First-principles data

r²SCAN predicts that ZrTaN2 (space group P6_3/mmc) has a density ρ of 11.09 g/cc, a decomposition energy (negative if stable) of 137 meV per atom and a D(EF) of 0.45 per eV per atom.
a calculation of effective masses (r²SCAN on HSE06's structure, without spin-orbit coupling) predicts that AlPO4 (space group Cmcm) has an effective hole mass mh* along the direction of smallest mass of 1.05 m₀, a maximum eigenvalue of the hole effective-mass tensor of 6.34 m₀, a VB1–VB2 splitting at the VBM of 0.74 eV, a minimum interband spacing to the next-higher band over near-edge electron states of 2.69 eV and a closest approach in energy of the top valence band to the next lower band around the VBM of 0.00 eV.
r²SCAN predicts that LaCuSn3 (space group I4mm) has an enthalpy of formation of -0.4 eV/atom.
GGA-PBEsol gives CaCdN (space group P4/nmm) a line resistivity at 8 nm linewidth and 300 K (square cross-section) of 20.7 μΩ cm.
r²SCAN gives LiGaS2 (space group I-42d) an electronic part of the relative permittivity at the r²SCAN level of 4.59.
phonons alone in r²SCAN, at 300 K gives ScMgPdAl (space group F-43m) an electron λ_mfp (300 K, r2SCAN) of 15.4 nm.
r²SCAN with independent particles and HSE06's gap predicts that SeIBr (space group Cm) (gap: HSE06, wavelength: 589, thickness: 500) has an independent-particle electronic dielectric constant of 8.89.
PBEsol with the coupling to phonons predicts that CrB-type ThPt has a Sommerfeld coefficient of 4.21 mJ/(mol K²).
r²SCAN+rVV10 predicts that GdAc4S5 (space group I4/m) has a total magnetic moment per atom of 0.7 μB/atom.
r²SCAN gives Hg3GeF6 (space group R-3m) a calculated direct band gap of 2.00 eV.
an optimally tuned hybrid (PBE-based, with a spin-orbit correction) predicts that Ga2Se3 (space group C222_1) has a calculated lowest direct band gap minus fundamental band gap from the optimally tuned hybrid of 0.00 eV.
HSE06 gives NaIrSi (space group P2_13) a calculated band-gap energy of 0.0 eV.
r²SCAN gives SrPd2Si2 (space group P4/nmm) an average 700–1350 nm optical absorption per particle volume for a small spherical nanoparticle in water of 4.1 μm² per μm³ and an average 400–700 nm optical absorption per particle volume for a small spherical nanoparticle in water of 38.6 μm² per μm³.
vdW-DF3-opt2 predicts that NbMoB4 (space group P6/mmm) has a total magnetic moment per atom of 0.0 μB/atom.
HSE06 predicts that SmCuS2 (space group P21/c) (remark: 4f levels left out) has a calculated direct band gap of 2.10 eV.
r²SCAN predicts that Ti2SbP (space group P6_3/mmc) has an electrical resistivity due to phonon scattering at 300 K along the least resistive direction of 27.10 μΩ cm, a resistivity anisotropy ρ_max/ρ_min of 1.26, a phonon-limited resistivity at 77 K from the Ziman formula (r2SCAN) of 2.88 μΩ cm, a phonon-limited (1/ρ)(dρ/dT) at T = 300 K from r2SCAN of 0.40 % per K, a Drude momentum relaxation time at T = 300 K calculated with r²SCAN of 30.5 fs and a r2SCAN plasma frequency of 2.26 eV.